DFT (r2SCAN) run on PtAl2 (platinum dialuminide) (Fm-3m), vanadium dopant on an Al site (remark: not checked against measurements) finished: defect formation energy of dissolved V, chemical potentials fixed by bulk V and bulk Al = 1.33 eV